Calculated properties

[r2SCAN with semicore states] amorphous In-Ga-Zn-O (In:Ga:Zn = 3:2:1), O atom (bonded to 2 In and 1 Zn at 1.88 to 2.07 Å), defect-free quenched configuration #4 (remark: such values missed their lab check; a learned potential made the glass): quadrupole coupling C_Q of ¹⁷O = 6.02 MHz
[r2SCAN with semicore states] amorphous In-Ga-Zn-O (In:Ga:Zn = 1:1:2), O atom (bonded to 3 In and 1 Ga at 1.89 to 2.39 Å), defect-free quenched configuration #7 (remark: such values missed their lab check; a learned potential made the glass): quadrupole coupling C_Q of ¹⁷O = 2.12 MHz
[HSE06 on r2SCAN geometries] amorphous In-Ga-Zn oxide (In:Ga:Zn = 2:1:3), O atom (bonded to 1 In and 3 Zn; 3.50 Å from the defect) at an O vacancy (charge +2; the missing O was bonded to 2 Ga and 2 Zn; nearest metals Ga at 1.9 Å, Zn at 2.4 Å, Ga at 2.4 Å, Zn at 2.5 Å and Zn at 3.6 Å) (remark: such values missed their lab check; a learned potential made the glass; includes a lasting rearrangement of the glass): quadrupole coupling C_Q of ¹⁷O = 1.31 MHz
[LAK on r2SCAN geometries] amorphous In-Ga-Zn-O (In:Ga:Zn = 1:2:1), O atom (bonded to 1 In, 1 Ga and 1 Zn; to 2 In, 1 Ga and 1 Zn without the defect; 3.68 Å from the defect) at interstitial H (charge -1; as a hydroxyl; nearest metals Zn at 2.5 Å, Ga at 2.5 Å, Ga at 2.6 Å, Zn at 2.9 Å and Ga at 3.1 Å) (remark: such values missed their lab check; a learned potential made the glass; it may ionize in a larger cell; metals trap two of the electrons, and in HSE06 such forms are almost never as stable as charge +1; includes a lasting rearrangement of the glass): quadrupole coupling C_Q of ¹⁷O = 5.56 MHz
[LAK on r2SCAN geometries] amorphous In-Ga-Zn oxide (In:Ga:Zn = 1:3:2), O atom (bonded to 1 In, 1 Ga and 2 Zn; 3.26 Å from the defect) at an O vacancy (charge 0; the missing O was bonded to 2 Ga and 2 Zn; nearest metals Zn at 1.5 Å, Ga at 1.5 Å, Zn at 2.3 Å, Ga at 2.3 Å and Ga at 3.5 Å) (remark: such values missed their lab check; a learned potential made the glass): quadrupole coupling C_Q of ¹⁷O = -2.55 MHz
[LAK on r2SCAN geometries] amorphous In-Zn oxide (In:Zn = 1:1), O atom (bonded to 3 In and 1 Zn; 2.84 Å from the defect) at interstitial H (charge -1; as a hydroxyl; nearest metals In at 2.5 Å, In at 2.7 Å, In at 2.8 Å, In at 2.8 Å and In at 3.1 Å) (remark: such values missed their lab check; a learned potential made the glass; it may ionize in a larger cell; metals trap two of the electrons, and in HSE06 such forms are almost never as stable as charge +1; the sign means little, as η is near 1): quadrupole coupling C_Q of ¹⁷O = -1.17 MHz
[HSE06 on r2SCAN geometries] amorphous In-Ga-Zn-O (In:Ga:Zn = 10:1:1), O atom (bonded to 4 In; to 3 In and 1 Ga without the defect; 3.35 Å from the defect) at an O vacancy (charge 0; the missing O was bonded to 3 In and 1 Ga; nearest metals Ga at 1.5 Å, In at 2.2 Å, In at 2.2 Å, In at 2.8 Å and In at 3.6 Å) (remark: such values missed their lab check; a learned potential made the glass; the structure isn't a minimum in HSE06; includes a lasting rearrangement of the glass): quadrupole coupling C_Q of ¹⁷O = 2.29 MHz
[HSE06 on r2SCAN geometries] amorphous InGaZnO4 quenched at 3 K/ps, O atom (bonded to 1 In, 1 Ga and 1 Zn; 3.54 Å from the defect) at interstitial H (charge -1; as H on metal; nearest metals Ga at 1.8 Å, In at 1.9 Å, Ga at 2.6 Å, In at 2.8 Å and Zn at 3.5 Å) (remark: such values missed their lab check; a learned potential made the glass; usually not the lowest form at this charge; includes a lasting rearrangement of the glass): quadrupole coupling C_Q of ¹⁷O = 5.46 MHz
[LAK on r2SCAN geometries] amorphous indium gallium oxide with an atomic In:Ga ratio of 1:2, O atom (bonded to 1 In and 2 Ga; 2.96 Å from the defect) at an O vacancy holding one H (charge +1; as H on metal; the missing O was bonded to 1 In and 3 Ga; nearest metals Ga at 1.9 Å, Ga at 1.9 Å, Ga at 2.2 Å, In at 2.3 Å and Ga at 3.4 Å) (remark: such values missed their lab check; a learned potential made the glass; the sign means little, as η is near 1): quadrupole coupling C_Q of ¹⁷O = 4.32 MHz
[HSE06 on r2SCAN geometries] amorphous In-Ga-Zn-O (In:Ga:Zn = 2:1:1), O atom (bonded to 4 In; 2.69 Å from the defect) at interstitial H (charge -1; as a hydroxyl; nearest metals Zn at 2.6 Å, In at 2.7 Å, In at 3.0 Å, In at 3.1 Å and In at 3.1 Å) (remark: such values missed their lab check; a learned potential made the glass; metals trap two of the electrons, and in HSE06 such forms are almost never as stable as charge +1; includes a lasting rearrangement of the glass): quadrupole coupling C_Q of ¹⁷O = 3.36 MHz
[LAK on r2SCAN geometries] amorphous indium gallium oxide with an atomic In:Ga ratio of 3:1, O atom (bonded to 3 In and 1 Ga; 3.00 Å from the defect) at an O vacancy holding one H (charge +1; as H on metal; the missing O was bonded to 4 In; nearest metals In at 2.2 Å, In at 2.4 Å, In at 2.6 Å, In at 2.7 Å and Ga at 2.9 Å) (remark: such values missed their lab check; a learned potential made the glass): quadrupole coupling C_Q of ¹⁷O = 1.70 MHz
[HSE06 on r2SCAN geometries] amorphous indium zinc oxide with an atomic In:Zn ratio of 2:1, O atom (bonded to 2 In and 1 Zn; to 2 In and 2 Zn without the defect; 3.01 Å from the defect) at an O vacancy (charge 0; the missing O was bonded to 3 In; nearest metals In at 1.3 Å, In at 1.7 Å, In at 3.4 Å, Zn at 3.5 Å and In at 3.5 Å) (remark: such values missed their lab check; a learned potential made the glass; the structure isn't a minimum in HSE06; it may ionize in a larger cell; includes a lasting rearrangement of the glass): quadrupole coupling C_Q of ¹⁷O = 3.81 MHz
[r2SCAN] amorphous indium gallium oxide with an atomic In:Ga ratio of 1:5, O atom (of a hydroxyl; neighbours Ga at 1.96 Å (which has 5 O), In at 2.13 Å (6 O); H at 0.989 Å; 0.99 Å from the defect) at interstitial H (charge +1; as a hydroxyl; nearest metals Ga at 2.5 Å, Ga at 2.6 Å, In at 2.7 Å, Ga at 3.2 Å and Ga at 3.4 Å) (remark: such values missed their lab check; a learned potential made the glass; includes a lasting rearrangement of the glass): quadrupole coupling C_Q of ¹⁷O = 6.95 MHz, field-gradient asymmetry η = 0.63
[HSE06 on r2SCAN geometries] amorphous indium zinc oxide with an atomic In:Zn ratio of 1:2, O atom (bonded to 1 In and 3 Zn; 4.00 Å from the defect) at interstitial H (charge -1; as a hydroxyl; nearest metals In at 2.4 Å, Zn at 2.5 Å, Zn at 2.5 Å, In at 2.6 Å and Zn at 3.4 Å) (remark: such values missed their lab check; a learned potential made the glass; it may ionize in a larger cell; metals trap two of the electrons, and in HSE06 such forms are almost never as stable as charge +1): quadrupole coupling C_Q of ¹⁷O = 2.73 MHz
[HSE06 on r2SCAN geometries] amorphous indium zinc oxide with an atomic In:Zn ratio of 1:3, O atom (bonded to 3 In and 1 Zn; to 3 In and 2 Zn without the defect; 2.93 Å from the defect) at an O vacancy (charge +2; the missing O was bonded to 1 In and 3 Zn; nearest metals Zn at 2.2 Å, Zn at 2.4 Å, Zn at 2.4 Å, In at 2.6 Å and Zn at 3.1 Å) (remark: such values missed their lab check; a learned potential made the glass): quadrupole coupling C_Q of ¹⁷O = -1.63 MHz
[r2SCAN] amorphous In-Ga-Zn oxide (In:Ga:Zn = 1:4:1), O atom (bonded to 2 Ga and 1 Zn; 3.94 Å from the defect) at interstitial H (charge +1; as a hydroxyl; nearest metals Ga at 2.3 Å, Ga at 2.4 Å, Zn at 2.5 Å, Zn at 2.6 Å and Ga at 3.1 Å) (remark: such values missed their lab check; a learned potential made the glass; the sign means little, as η is near 1): quadrupole coupling C_Q of ¹⁷O = 4.51 MHz, field-gradient asymmetry η = 0.91
[LAK on r2SCAN geometries] amorphous In-Ga-Zn oxide (In:Ga:Zn = 2:1:2), O atom (bonded to 3 In at 2.07 to 2.12 Å), defect-free, quenched sample 6 (remark: such values missed their lab check; a learned potential made the glass): quadrupole coupling C_Q of ¹⁷O = 4.61 MHz
[HSE06 on r2SCAN geometries] amorphous gallium zinc oxide with an atomic Ga:Zn ratio of 1:1, O atom (bonded to 2 Ga and 1 Zn; 2.96 Å from the defect) at an O vacancy (charge 0; the missing O was bonded to 2 Ga and 1 Zn; nearest metals Zn at 1.4 Å, Ga at 1.7 Å, Ga at 3.0 Å, Ga at 3.1 Å and Ga at 3.4 Å) (remark: such values missed their lab check; a learned potential made the glass): quadrupole coupling C_Q of ¹⁷O = 5.98 MHz
[r2SCAN with semicore states] amorphous In-Zn oxide (In:Zn = 5:1), O atom (bonded to 4 In at 2.12 to 2.40 Å), defect-free, quenched sample 7 (remark: such values missed their lab check; a learned potential made the glass): quadrupole coupling C_Q of ¹⁷O = 2.63 MHz
[r2SCAN] amorphous In-Ga-Zn-O (In:Ga:Zn = 5:1:3), O atom (bonded to 1 In and 2 Ga; 2.89 Å from the defect) at an O vacancy holding one H (charge -1; as H on metal; the missing O was bonded to 2 In, 1 Ga and 1 Zn; nearest metals Ga at 1.8 Å, In at 2.1 Å, In at 2.2 Å, Zn at 2.2 Å and In at 3.5 Å) (remark: such values missed their lab check; a learned potential made the glass; it may ionize in a larger cell; metals trap two of the electrons, and in HSE06 such forms are almost never as stable as charge +1): quadrupole coupling C_Q of ¹⁷O = 5.60 MHz, field-gradient asymmetry η = 0.60
[r2SCAN] amorphous In-Ga-Zn-O (In:Ga:Zn = 5:1:6), O atom (bonded to 2 In and 2 Zn; 3.04 Å from the defect) at an O vacancy (charge 0; the missing O was bonded to 3 In; nearest metals In at 1.5 Å, In at 2.2 Å, In at 2.6 Å, In at 3.5 Å and Zn at 3.5 Å) (remark: such values missed their lab check; a learned potential made the glass; includes a lasting rearrangement of the glass; the sign means little, as η is near 1): quadrupole coupling C_Q of ¹⁷O = 2.48 MHz, field-gradient asymmetry η = 0.96
[HSE06 on r2SCAN geometries] amorphous In-Ga-Zn-O (In:Ga:Zn = 2:3:1), O atom (bonded to 3 In and 1 Ga; 2.33 Å from the defect) at an O vacancy (charge +2; the missing O was bonded to 4 In; nearest metals In at 2.2 Å, In at 2.4 Å, In at 2.6 Å, Ga at 2.7 Å and In at 2.8 Å) (remark: such values missed their lab check; a learned potential made the glass): quadrupole coupling C_Q of ¹⁷O = 4.84 MHz
[HSE06 on r2SCAN geometries] amorphous In-Ga-Zn oxide (In:Ga:Zn = 3:1:2), O atom (bonded to 2 In and 1 Ga; 3.32 Å from the defect) at an O vacancy (charge 0; the missing O was bonded to 1 In and 2 Zn; nearest metals Zn at 1.7 Å, Zn at 1.8 Å, In at 1.8 Å, In at 3.2 Å and Ga at 3.5 Å) (remark: such values missed their lab check; a learned potential made the glass): quadrupole coupling C_Q of ¹⁷O = 4.90 MHz
[LAK on r2SCAN geometries] amorphous gallium zinc oxide with an atomic Ga:Zn ratio of 2:1, O atom (bonded to 2 Ga and 1 Zn; to 3 Ga without the defect; 1.75 Å from the defect) at an O vacancy (charge +2; the missing O was bonded to 2 Ga and 1 Zn; nearest metals Zn at 1.9 Å, Ga at 2.5 Å, Ga at 2.8 Å, Ga at 2.8 Å and Ga at 3.2 Å) (remark: such values missed their lab check; a learned potential made the glass): quadrupole coupling C_Q of ¹⁷O = 5.20 MHz